the reaction Mo(acac)3(g) + 3/2 SiH(CH3)3(g) → Mo(s) + 3 CH3CHCHC(CH3)O(g) + 3/2 SiH2(CH3)2(g) + 3/2 CO2(g) (acac: acetylacetonate) was studied in rev-vdW-DF2 (remark: this method missed its lab check, putting depositions too far uphill), where its reaction energy (electronic) equals 3.31 eV, its Gibbs free energy change at 200 °C for gaseous reactants and products each at 1 bar equals 0.19 eV, its Gibbs free energy change at 300 °C for gaseous reactants and products each at 1 bar equals -0.40 eV and its Gibbs free energy change at 400 °C for gaseous reactants and products each at 1 bar equals -0.99 eV.
the reaction 3 IrCl(CO)3(g) + 13/6 Si3H8(g) → Ir3Si5(s) + 3/2 SiCl2(g) + 9 CO(g) + 26/3 H2(g) was studied in rev-vdW-DF2 (remark: this method missed its lab check, putting depositions too far uphill), where its reaction energy (electronic) equals -0.65 eV, its Gibbs free energy change at 200 °C for gaseous reactants and products each at 1 bar equals -9.28 eV, its Gibbs free energy change at 300 °C for gaseous reactants and products each at 1 bar equals -10.89 eV and its Gibbs free energy change at 400 °C for gaseous reactants and products each at 1 bar equals -12.49 eV.
the reaction Ru(CH2CHCH2)2(cod)(g) + 39 O3(g) → Ru(s) + 14 CO2(g) + 39 O2(g) + 11 H2O(g) (cod: 1,5-cyclooctadiene) was studied in rev-vdW-DF2 (remark: this method missed its lab check, putting depositions too far uphill), where its reaction energy (electronic) equals -132.61 eV, its Gibbs free energy change at 200 °C for gaseous reactants and products each at 1 bar equals -149.00 eV, its Gibbs free energy change at 300 °C for gaseous reactants and products each at 1 bar equals -152.55 eV and its Gibbs free energy change at 400 °C for gaseous reactants and products each at 1 bar equals -156.01 eV.
Within RPBE//rev-vdW-DF2, the reaction Ir(CH2CHCH2)3(g) → Ir(s) + 3 CH2CCH2(g) + 3/2 H2(g) (remark: this method missed its lab check, putting depositions too far uphill) is found to have a reaction energy (electronic) of 2.78 eV, a Gibbs free energy change at 200 °C for gaseous reactants and products each at 1 bar of -0.44 eV, a Gibbs free energy change at 300 °C for gaseous reactants and products each at 1 bar of -1.00 eV and a Gibbs free energy change at 400 °C for gaseous reactants and products each at 1 bar of -1.55 eV.
the net ALD reaction MoCl₅(g) + 13/4 SiH₃Cl(g) → MoSi₂(s) + 13/4 HCl(g) + 13/4 H₂(g) + 5/4 SiCl₄(g) was studied in rev-vdW-DF2 (remark: this method missed its lab check, putting depositions too far uphill), where its reaction energy (electronic) equals -2.63 eV, its Gibbs free energy change at 200 °C for gaseous reactants and products each at 1 bar equals -4.32 eV, its Gibbs free energy change at 300 °C for gaseous reactants and products each at 1 bar equals -4.64 eV and its Gibbs free energy change at 400 °C for gaseous reactants and products each at 1 bar equals -4.97 eV.
Within rev-vdW-DF2, the reaction Ru(dmbd)(CO)3(g) → Ru(s) + 5 C(s) + 3/2 CO2(g) + 5/2 CH4(g) (dmbd: 2,3-dimethylbutadiene) (remark: this method missed its lab check, putting depositions too far uphill) is found to have a reaction energy (electronic) of -3.30 eV, a Gibbs free energy change at 200 °C for gaseous reactants and products each at 1 bar of -4.96 eV, a Gibbs free energy change at 300 °C for gaseous reactants and products each at 1 bar of -5.27 eV and a Gibbs free energy change at 400 °C for gaseous reactants and products each at 1 bar of -5.58 eV.
the reaction 8/7 MoSi2(s) + MoCl4(g) → 3/7 Mo5Si3(s) + SiCl4(g) was studied in RPBE//rev-vdW-DF2 (remark: this method missed its lab check, putting depositions too far uphill), where its reaction energy (electronic) equals -1.78 eV, its Gibbs free energy change at 200 °C for gaseous reactants and products each at 1 bar equals -1.61 eV, its Gibbs free energy change at 300 °C for gaseous reactants and products each at 1 bar equals -1.58 eV and its Gibbs free energy change at 400 °C for gaseous reactants and products each at 1 bar equals -1.54 eV.
Within RPBE//rev-vdW-DF2, the reaction Rh(acac)3(g) + 9 O2(g) → Rh(s) + 9 CO2(g) + 6 CO(g) + 21/2 H2(g) (acac: acetylacetonate) (remark: this method missed its lab check, putting depositions too far uphill) is found to have a reaction energy (electronic) of -27.67 eV, a Gibbs free energy change at 200 °C for gaseous reactants and products each at 1 bar of -39.77 eV, a Gibbs free energy change at 300 °C for gaseous reactants and products each at 1 bar of -41.83 eV and a Gibbs free energy change at 400 °C for gaseous reactants and products each at 1 bar of -43.90 eV.
Within RPBE//rev-vdW-DF2, the reaction Ni(dmap)2(g) + 3 SiH2Cl2(g) → NiSi2(s) + CH3N(CH3)CH2C(CH3)O(g) + CH3NCH2(g) + SiCl2(g) + 3/2 C2H2(g) + 5/2 H2(g) + 4 HCl(g) + H2O(g) (dmap: 1-dimethylamino-2-propoxide) (remark: this method missed its lab check, putting depositions too far uphill) is found to have a reaction energy (electronic) of 7.15 eV, a Gibbs free energy change at 200 °C for gaseous reactants and products each at 1 bar of 0.45 eV, a Gibbs free energy change at 300 °C for gaseous reactants and products each at 1 bar of -0.76 eV and a Gibbs free energy change at 400 °C for gaseous reactants and products each at 1 bar of -1.99 eV.
the reaction Ni(iPr-amd)2(g) → Ni(s) + 2 CH3CH(CH3)NC(CH3)NC(CH3)CH3(g) + H2(g) (iPr-amd: N,N'-diisopropylacetamidinate) was studied in r²SCAN+rVV10//rev-vdW-DF2 (remark: this method missed its lab check, putting depositions too far uphill), where its reaction energy (electronic) equals 1.05 eV, its Gibbs free energy change at 200 °C for gaseous reactants and products each at 1 bar equals -0.97 eV, its Gibbs free energy change at 300 °C for gaseous reactants and products each at 1 bar equals -1.32 eV and its Gibbs free energy change at 400 °C for gaseous reactants and products each at 1 bar equals -1.67 eV.
Within RPBE//rev-vdW-DF2, the reaction IrCp(CO)2(g) + 3/2 Al(CH3)2Cl(g) → IrAl(s) + 1/2 AlCl3(g) + CpH(g) + 3/2 C2H2(g) + 2 CO(g) + 5/2 H2(g) (remark: this method missed its lab check, putting depositions too far uphill) is found to have a reaction energy (electronic) of 4.38 eV, a Gibbs free energy change at 200 °C for gaseous reactants and products each at 1 bar of 0.92 eV, a Gibbs free energy change at 300 °C for gaseous reactants and products each at 1 bar of 0.33 eV and a Gibbs free energy change at 400 °C for gaseous reactants and products each at 1 bar of -0.27 eV.
Within optB88-vdW//rev-vdW-DF2, the reaction Rh(acac)3(g) + AlH3(N(CH3)3)(g) → RhAl(s) + N(CH3)3(g) + 3 CH2CCHCCH(g) + 6 H2O(g) (acac: acetylacetonate) (remark: this method missed its lab check, putting depositions too far uphill) is found to have a reaction energy (electronic) of 9.65 eV, a Gibbs free energy change at 200 °C for gaseous reactants and products each at 1 bar of 2.64 eV, a Gibbs free energy change at 300 °C for gaseous reactants and products each at 1 bar of 1.28 eV and a Gibbs free energy change at 400 °C for gaseous reactants and products each at 1 bar of -0.07 eV.
the reaction 4/9 CoAl(s) + AlH(CH3)2(g) → 2/9 Co2Al5(s) + 1/12 Al4C3(s) + 7/4 CH4(g) was studied in rev-vdW-DF2 (remark: this method missed its lab check, putting depositions too far uphill), where its reaction energy (electronic) equals -1.83 eV, its Gibbs free energy change at 200 °C for gaseous reactants and products each at 1 bar equals -1.82 eV, its Gibbs free energy change at 300 °C for gaseous reactants and products each at 1 bar equals -1.85 eV and its Gibbs free energy change at 400 °C for gaseous reactants and products each at 1 bar equals -1.86 eV.
Within RPBE//rev-vdW-DF2, the reaction W(CO)₆(gas) + 4 SiH₃Cl(gas) ⟶ WSi₂(solid) + 2 SiCl₂(gas) + 6 CO(gas) + 6 H₂(gas) (remark: this method missed its lab check, putting depositions too far uphill) is found to have a reaction energy (electronic) of 6.05 eV, a Gibbs free energy change at 200 °C for gaseous reactants and products each at 1 bar of -0.12 eV, a Gibbs free energy change at 300 °C for gaseous reactants and products each at 1 bar of -1.27 eV and a Gibbs free energy change at 400 °C for gaseous reactants and products each at 1 bar of -2.42 eV.
Within optB88-vdW//rev-vdW-DF2, the reaction TaF₅(gas) + 13/4 SiH₄(gas) ⟶ TaSi₂(solid) + 5/4 SiF₄(gas) + 13/2 H₂(gas) (remark: this method missed its lab check, putting depositions too far uphill) is found to have a reaction energy (electronic) of -2.35 eV, a Gibbs free energy change at 200 °C for gaseous reactants and products each at 1 bar of -4.01 eV, a Gibbs free energy change at 300 °C for gaseous reactants and products each at 1 bar of -4.32 eV and a Gibbs free energy change at 400 °C for gaseous reactants and products each at 1 bar of -4.64 eV.
Within optB88-vdW//rev-vdW-DF2, the reaction Pt(CH3)2(cod)(g) + SiH4(g) → PtSi(s) + 2 CH2CHCCH(g) + 4 H2(g) + 2 CH3(g) (cod: 1,5-cyclooctadiene) (remark: this method missed its lab check, putting depositions too far uphill) is found to have a reaction energy (electronic) of 7.19 eV, a Gibbs free energy change at 200 °C for gaseous reactants and products each at 1 bar of 1.75 eV, a Gibbs free energy change at 300 °C for gaseous reactants and products each at 1 bar of 0.80 eV and a Gibbs free energy change at 400 °C for gaseous reactants and products each at 1 bar of -0.15 eV.
Within rev-vdW-DF2, the reaction Co(tmeda)Cl2(g) + 3 SiH2Cl2(g) → CoSi2(s) + tmeda(g) + SiCl2(g) + 6 HCl(g) (tmeda: tetramethylethylenediamine) (remark: this method missed its lab check, putting depositions too far uphill) is found to have a reaction energy (electronic) of 3.37 eV, a Gibbs free energy change at 200 °C for gaseous reactants and products each at 1 bar of 0.72 eV, a Gibbs free energy change at 300 °C for gaseous reactants and products each at 1 bar of 0.22 eV and a Gibbs free energy change at 400 °C for gaseous reactants and products each at 1 bar of -0.29 eV.
Within rev-vdW-DF2, the reaction NiCp2(g) + 1/3 Si3H8(g) → NiSi(s) + 2 CpH(g) + 1/3 H2(g) (remark: this method missed its lab check, putting depositions too far uphill) is found to have a reaction energy (electronic) of -2.18 eV, a Gibbs free energy change at 200 °C for gaseous reactants and products each at 1 bar of -2.64 eV, a Gibbs free energy change at 300 °C for gaseous reactants and products each at 1 bar of -2.75 eV and a Gibbs free energy change at 400 °C for gaseous reactants and products each at 1 bar of -2.86 eV.